Simulation summary

Q: What does DD-PBE0 on r²SCAN geometries give for an interstitial Co atom in hydrogenated amorphous carbon (a-C:H) containing 36 at.% H (lowest-energy site per supercell, averaged over supercells) (remark: not checked against measurements; the glass is a bond-switching model; charge or spin leaves the guest in some cells)?
A: The charge-state transition level (1+/0) referenced to the VBM is 1.51 eV.

Q: What does DFT-HSE06 give for OH on S's site in free-standing monolayer SnS (puckered) (remark: one charge is never the lowest in HSE06 (negative U); such values missed their lab check)?
A: The charge-state transition level (1+/0) referenced to the VBM is 1.61 eV, the charge-state transition level (1+/0) under the CBM is 0.62 eV, the (+1/0) charge transition level relative to the vacuum level is -3.60 eV, the charge-state transition level (0/1-) referenced to the VBM is 1.53 eV, the charge-state transition level (0/1-) under the CBM is 0.71 eV and the (0/-1) charge transition level relative to the vacuum level is -3.69 eV.

Task: estimate the rev-vdW-DF2 result for an adatom of Au on free-standing monolayer BiOCl (remark: the same atoms are lower as another defect; its spin or shape changed in this method; such values missed their lab check).
Answer: charge-state transition level (1+/1-) referenced to the VBM 2.52 eV, charge-state transition level (1+/1-) under the CBM 0.24 eV and (+1/-1) charge transition level relative to the vacuum level -5.14 eV

Q: What does HISS give for Au on Si's site in zinc-blende SiGe (F-43m) (an ordered alloy, net spin 2 μB at charge +1 and 1 μB at charge 0) (remark: the spin is unsure; this method missed its lab check)?
A: The charge-state transition level (1+/0) referenced to the VBM is 0.29 eV and the charge-state transition level (1+/0) under the CBM is 1.06 eV.

Q: What does DD-RSH-CAM give for O on Se's site in Ge4Se3S (P-1) (an ordered alloy, on the 2i site with 3 Ge neighbours at a mean 2.56 Å) (remark: a charge may not be stable)?
A: The charge-state transition level (0/2-) referenced to the VBM is 1.37 eV and the charge-state transition level (0/2-) under the CBM is 0.04 eV.

Q: What does r²SCAN+rVV10 on r²SCAN geometries give for interstitial In in amorphous Zn2SiO4 (lowest-energy site per supercell, averaged over supercells) (remark: not checked against measurements; a learned potential made the glass; a charge between them is left out, as it didn't stay on the guest)?
A: The charge-state transition level (3+/1+) referenced to the VBM is 1.73 eV.

Task: estimate the DD-RSH-CAM result for Ge incorporated on the Se sublattice in paraguanajuatite (bismuth(III) selenide) (at the 6c position, 3 × Bi at ⟨d⟩ = 2.85 Å) (remark: spin-orbit coupling matters here, and is left out; a less sure level; a charge may not be stable; this method missed its lab check).
Answer: charge-state transition level (0/2-) referenced to the VBM 0.63 eV and charge-state transition level (0/2-) under the CBM 0.11 eV

Task: estimate the DFT-HSE06 result for interstitial H in galena (PbS) (Fm-3m) (remark: spin-orbit coupling matters here, and is left out; a charge may not be stable; this method missed its lab check).
Answer: charge-state transition level (1+/1-) referenced to the VBM 0.73 eV and charge-state transition level (1+/1-) under the CBM 0.08 eV

Q: What does DD-RSH-CAM give for interstitial N in MgZnSe2 (P-4m2) (an ordered alloy) (remark: a lower state may be missing; this method missed its lab check)?
A: The charge-state transition level (1+/0) referenced to the VBM is 1.36 eV, the charge-state transition level (1+/0) under the CBM is 2.40 eV, the charge-state transition level (0/1-) referenced to the VBM is 2.18 eV and the charge-state transition level (0/1-) under the CBM is 1.57 eV.

Task: estimate the HISS result for S on O's site next to a vacancy of O in monoclinic HfO2 (P21/c) (on the O site with 3 Hf neighbours at a mean 2.08 Å and the O site with 3 Hf neighbours at a mean 2.08 Å, net spin 1 μB at charge +1 and 0 μB at charge 0, in a metastable form at charge 0) (remark: this method missed its lab check).
Answer: charge-state transition level (1+/0) referenced to the VBM 5.13 eV and charge-state transition level (1+/0) under the CBM 1.44 eV

Task: estimate the dielectric-dependent range-separated hybrid r²SCAN result for the outer-site Cl_S defect in freestanding single-layer TiS3 (remark: depends on the cell's size; such values missed their lab check).
Answer: charge-state transition level (0/1-) referenced to the VBM 0.80 eV, charge-state transition level (0/1-) under the CBM 0.70 eV and (0/-1) charge transition level relative to the vacuum level -5.22 eV

Q: What does DFT-HSE06 give for Ti_W defect in a free-standing 2H-WTe2 monolayer (remark: such values missed their lab check)?
A: The charge-state transition level (1-/2-) referenced to the VBM is 1.31 eV, the charge-state transition level (1-/2-) under the CBM is 0.22 eV and the (-1/-2) charge transition level relative to the vacuum level is -3.69 eV.

Task: estimate the DFT-r2SCAN result for C on O's site next to a vacancy of O in β-Ga2O3 (C2/m) (on the O site with 3 Ga neighbours at a mean 1.91 Å and the O site with 4 Ga neighbours at a mean 2.01 Å, net spin 0 μB at charge +2 and 1 μB at charge +1, in a metastable form at charge +2) (remark: one charge is never the lowest (negative U); this method missed its lab check).
Answer: charge-state transition level (2+/1+) referenced to the VBM 0.90 eV and charge-state transition level (2+/1+) under the CBM 2.12 eV

Task: estimate the r²SCAN with HSE06 band edges result for Ge on Mg's site in MgZn3Se4 (P-43m) (an ordered alloy) (remark: the host's gap may be too narrow).
Answer: charge-state transition level (2+/1+) referenced to the VBM 1.21 eV, charge-state transition level (2+/1+) under the CBM 1.43 eV, charge-state transition level (1+/0) referenced to the VBM 1.50 eV and charge-state transition level (1+/0) under the CBM 1.14 eV

Q: What does r²SCAN+rVV10 with HSE06 band edges give for As incorporated on the Se sublattice in ordered GeSe0.25S0.75 (P-1) (ordered phase of the alloy) (remark: this method missed its lab check)?
A: The charge-state transition level (0/1-) referenced to the VBM is 0.14 eV and the charge-state transition level (0/1-) under the CBM is 1.47 eV.

Task: estimate the DD-PBE0 on r²SCAN geometries result for one excess Ga atom in amorphous Si-rich silicon nitride (SiN) hydrogenated to 13 at.% H (lowest-energy site per supercell, averaged over supercells) (remark: not checked against measurements; the glass is a bond-switching model).
Answer: charge-state transition level (1+/0) referenced to the VBM 2.60 eV

Q: What does DD-RSH-CAM give for Ta on Ge's site in diamond-cubic Ge (Fd-3m) (remark: an unsure finite-size correction; spin-orbit coupling matters here, and is left out; less sure for a partly filled d or f shell; this method missed its lab check)?
A: The charge-state transition level (0/1-) referenced to the VBM is 0.28 eV and the charge-state transition level (0/1-) under the CBM is 0.44 eV.

Task: estimate the r²SCAN with HSE06 band edges result for Al incorporated on the Ti sublattice in rutile titania (P42/mnm) (remark: the host's gap is unsure; the carriers probably lie mostly on the host's atoms; this method missed its lab check).
Answer: charge-state transition level (1+/1-) referenced to the VBM 0.22 eV and charge-state transition level (1+/1-) under the CBM 3.16 eV

Q: What does dielectric-dependent range-separated hybrid r²SCAN give for the V_S–W_Hf defect complex in free-standing 1L 1T-HfS2 (remark: an unsure charge correction; such values missed their lab check)?
A: The charge-state transition level (1-/2-) referenced to the VBM is 3.14 eV, the charge-state transition level (1-/2-) under the CBM is -0.08 eV and the (-1/-2) charge transition level relative to the vacuum level is -4.36 eV.

Q: What does r²SCAN+rVV10 on r²SCAN geometries give for interstitial Ni in amorphous In2O3 (lowest-energy site per supercell, averaged over supercells) (remark: not checked against measurements; a learned potential made the glass; charge or spin leaves the guest in some cells; an electronic state is unsure)?
A: The charge-state transition level (3+/2+) referenced to the VBM is 0.66 eV.

Task: estimate the DFT-HSE06 result for a Ge-site vacancy in alpha-quartz germania (P3121) (net magnetization 1 μB (q = -3), 0 μB (q = -4)) (remark: one charge is never the lowest (negative U); an unsure charge correction).
Answer: charge-state transition level (3-/4-) referenced to the VBM 4.22 eV and charge-state transition level (3-/4-) under the CBM 1.36 eV

Task: estimate the DFT-r2SCAN result for Sb incorporated on the Ga sublattice in CuAu-I ordered In0.5Ga0.5As (net magnetization 0 μB (q = +2), 1 μB (q = +1)) (remark: this method missed its lab check).
Answer: charge-state transition level (2+/1+) referenced to the VBM 0.25 eV and charge-state transition level (2+/1+) under the CBM 0.05 eV

Q: What does HISS give for a vacancy of O next to a vacancy of O in HfZrO4 (Pc) (on the O site with 2 Hf + 1 Zr neighbours at a mean 2.11 Å and the O site with 2 Hf + 2 Zr neighbours at a mean 2.19 Å, net spin 1 μB at charge +3 and 0 μB at charge +2, in a metastable form at charge +3) (remark: one charge is never the lowest (negative U); the pair isn't bound at some charges; this method missed its lab check)?
A: The charge-state transition level (3+/2+) referenced to the VBM is 4.19 eV and the charge-state transition level (3+/2+) under the CBM is 2.30 eV.

Task: estimate the DFT-HSE06 result for Hg incorporated on the Mg sublattice in magnesia (net magnetization 2 μB (q = +2), 1 μB (q = +1)).
Answer: charge-state transition level (2+/1+) referenced to the VBM 0.50 eV and charge-state transition level (2+/1+) under the CBM 6.04 eV